Simulation summary

Sn3SeS2 (space group P3); r²SCAN (remark: without LO-TO splitting); highest zone-center phonon 284 cm-1
LiNa2SbS4 (space group I-42m); r²SCAN (remark: without LO-TO splitting); highest zone-center phonon 394 cm-1
PbTlSCl (space group P-1); r²SCAN+rVV10 (remark: without LO-TO splitting); highest zone-center phonon 261 cm-1
Al2Ga3Sc3O12 (space group Ia-3d); GGA-PBEsol (remark: without LO-TO splitting); highest zone-center phonon 799 cm-1
TiO2 (space group Cmmm); r²SCAN (remark: without LO-TO splitting); highest zone-center phonon 677 cm-1 [lab value: TiO2 (rutile, P42/mnm): highest zone-centre phonon = 826 cm⁻¹ (single crystal, B2g mode)]
Li2MgGeO4 (space group C2/m); r²SCAN (remark: without LO-TO splitting); highest zone-center phonon 703 cm-1
PbMgSe2 (space group Pmn21); r²SCAN+rVV10 (remark: without LO-TO splitting); highest zone-center phonon 228 cm-1
Zn2SiO4 (space group R-3); r²SCAN+rVV10 (remark: without LO-TO splitting); highest zone-center phonon 982 cm-1
BaC4O4 (space group I4/mcm); r²SCAN (remark: without LO-TO splitting); highest zone-center phonon 1820 cm-1
InNaCl2 (space group P4/mmm); r²SCAN+rVV10 (remark: without LO-TO splitting); highest zone-center phonon 100 cm-1
Cs2NaTa(O2)4 (space group I-42m); r²SCAN (remark: without LO-TO splitting); highest zone-center phonon 896 cm-1
elpasolite InKCs2F6; r²SCAN (remark: without LO-TO splitting); highest zone-center phonon 502 cm-1
VTlO2F2 (space group Amm2); r²SCAN (remark: without LO-TO splitting); highest zone-center phonon 889 cm-1
LaP3O9 (space group C222_1); r²SCAN (remark: without LO-TO splitting); highest zone-center phonon 1267 cm-1
hexagonal BaH2 (space group P6_3/mmc); HSE06+D3 (remark: without LO-TO splitting); highest zone-center phonon 1060 cm-1
TlKRb2F6 (space group Fm-3m); r²SCAN (remark: without LO-TO splitting); highest zone-center phonon 496 cm-1